First-principles data

When Ge2Bi2Te5 in Cm is calculated with HSE06@PBE (remark: doubtful: the k-points may have missed a band edge, or a crossing of bands), the calculated band gap is 0.46 eV.
When TiSi2O6 in C2 ((001) biaxial strain, ε = -0.8%) is calculated with GGA-PBEsol, the calculated band gap is 4.30 eV.